First-principles data

DFT (r2SCAN) predicts that Co5MnTi4 (P4/mmm) has a transverse speed of sound in a polycrystal of 3.648 km/s and an elastic Debye temperature of 512.5 K. rigid-ion Morse (force field) predicts that SnTi2ZrZn2O10 (Cm) has a transverse speed of sound in a polycrystal of 3.845 km/s and an elastic Debye temperature of 551.6 K. PET-OMat-S (machine-learned potential) gives ordered ZnSe0.25Te0.5S0.25 (Cm) a transverse speed of sound in a polycrystal of 2.220 km/s and an elastic Debye temperature of 250.0 K. MACE-MPA-0 (machine-learned potential) predicts that CoZn2MgF8 (P-1) has a transverse speed of sound in a polycrystal of 3.128 km/s and an elastic Debye temperature of 453.9 K. PET-OMat-S (machine-learned potential) predicts that ordered CoPtNi2Si1.5Ge0.5 (I4mm) has a transverse speed of sound in a polycrystal of 2.491 km/s and an elastic Debye temperature of 360.4 K. GAM gives ordered Mg0.25Zn0.25Hg0.5Se0.25Te0.75 (Pmm2) a transverse speed of sound in a polycrystal of 1.573 km/s and an elastic Debye temperature of 160.8 K. EAM (force field) predicts that NiCu3Co16Ti4 (P-43m) has a transverse speed of sound in a polycrystal of 2.852 km/s and an elastic Debye temperature of 409.0 K. DFT (PBEsol) gives YTaN2O (Pmc21) a transverse speed of sound in a polycrystal of 2.917 km/s and an elastic Debye temperature of 416.1 K. SevenNet-l3i5 (machine-learned potential) predicts that V3TiO6 (R3) has a transverse speed of sound in a polycrystal of 2.790 km/s and an elastic Debye temperature of 426.1 K. hybrid DFT (HSE06) predicts that AgCuTi2Zr2 (P4mm) has a transverse speed of sound in a polycrystal of 2.628 km/s and an elastic Debye temperature of 332.4 K. PET-OMat-S (machine-learned potential) gives ordered Zn0.75Cd0.25SiAs2 (C2) a transverse speed of sound in a polycrystal of 2.900 km/s and an elastic Debye temperature of 337.6 K. DFT (PBEsol) gives CuPt3CaBa (R3m) a transverse speed of sound in a polycrystal of 1.928 km/s and an elastic Debye temperature of 241.4 K. DFT (r2SCAN) gives ordered In0.75Ga0.25As0.25P0.25Sb0.5 (Amm2) a transverse speed of sound in a polycrystal of 2.271 km/s and an elastic Debye temperature of 243.8 K. DFT (PBEsol) gives Pd2Co3Fe5 (P4/mmm) a transverse speed of sound in a polycrystal of 3.023 km/s and an elastic Debye temperature of 440.8 K. DFT (r2SCAN) predicts that Ru4OsCrV6 (Immm) has a transverse speed of sound in a polycrystal of 3.390 km/s and an elastic Debye temperature of 478.5 K. DFT (PBEsol) gives W3VB8 (P6/mmm) a transverse speed of sound in a polycrystal of 3.860 km/s and an elastic Debye temperature of 629.0 K.